DFT results

benitoite-type BaSi₄O₉, Si vacancy, on the crystallographic 6k site with (x, y, z) = (0.45, 0.03, 0.25) | r²SCAN with HSE06 band edges | (2+/+) double donor level above the valence band: 1.17 eV | (2+/+) double donor level below the conduction band: 5.02 eV | (+/0) donor level above the valence band: 1.31 eV | (+/0) donor level below the conduction band: 4.88 eV | (0/-) acceptor level above the valence band: 2.20 eV | (0/-) acceptor level below the conduction band: 3.99 eV
Ag2SnSe3 in Imm2, interstitial Sn | HSE06 (remark: further charges may be stable) | (+/0) donor level above the valence band: 0.05 eV | (+/0) donor level below the conduction band: 0.06 eV
orthorhombic sodium palladium oxide Na₂PdO₂ in #71, Pd interstitial | DD-RSH-CAM (remark: further charges may be stable) | (+/0) donor level above the valence band: 1.54 eV | (+/0) donor level below the conduction band: 3.32 eV
tetragonal bismuth aluminum sulfide BiAl₂S₄ in #126, Br replacing S | r²SCAN with HSE06 band edges | (+/0) donor level above the valence band: 2.31 eV | (+/0) donor level below the conduction band: 1.07 eV
tetragonal ordered ZnSe₀.₂S₀.₈ in #119, F replacing Se | HSE06 | (+/-) transition level above the valence band: 2.26 eV | (+/-) transition level below the conduction band: 0.79 eV
rhombohedral ordered In₁.₅Ga₀.₅O₃ in #148, O vacancy, at (0.02, 0.2, 0.4), Wyckoff 18f | HSE06 (remark: further charges may be stable) | (2+/+) double donor level above the valence band: 2.79 eV | (2+/+) double donor level below the conduction band: 0.20 eV | (+/0) donor level above the valence band: 2.82 eV | (+/0) donor level below the conduction band: 0.18 eV
tetragonal TmOI in #129, H interstitial | r²SCAN+rVV10 with HSE06 band edges (remark: 4f levels left out) | (+/-) transition level above the valence band: 2.12 eV | (+/-) transition level below the conduction band: 2.15 eV
cubic silver tantalum sulfide Ag₃TaS₄ in #215, Ni replacing Ta | HSE06 | (0/-) acceptor level above the valence band: 0.70 eV | (0/-) acceptor level below the conduction band: 2.08 eV | (-/2-) double acceptor level above the valence band: 2.03 eV | (-/2-) double acceptor level below the conduction band: 0.75 eV | (2-/3-) triple acceptor level above the valence band: 2.56 eV | (2-/3-) triple acceptor level below the conduction band: 0.22 eV
hexagonal strontium indium phosphide SrIn₂P₂ in #194, C replacing P | HSE06 | (0/-) acceptor level above the valence band: 0.01 eV | (0/-) acceptor level below the conduction band: 1.01 eV
WSeS in P-6m2, interstitial H | DD-RSH-CAM | (+/0) donor level above the valence band: 1.19 eV | (+/0) donor level below the conduction band: 0.05 eV
4H-SiC, complex formed by a C interstitial and B replacing C | HSE06 (remark: B_C–C_i(+2) has rearranged away from the named sites; B_C–C_i(+1) has rearranged away from the named sites) | (2+/+) double donor level above the valence band: 1.47 eV | (2+/+) double donor level below the conduction band: 1.67 eV
cubic ordered In₀.₈₇₅Ga₀.₁₂₅P in #216, O replacing P, atomic position 16e: 0.88, 0.88, 0.88 | r²SCAN+rVV10 with HSE06 band edges | (+/0) donor level above the valence band: 1.13 eV | (+/0) donor level below the conduction band: 0.28 eV